Simulation summary

bare Pt(111), ordered monolayer of the alkyne C10H18 (R-C≡CH → RCC* + ½ H2, R = octyl), 4.28 molecules per nm², 2 per cell
functional: rev-vdW-DF2
remark: this kind of calculation missed its lab check; such changes were mostly too negative
change in work function on coating: -2.52 eV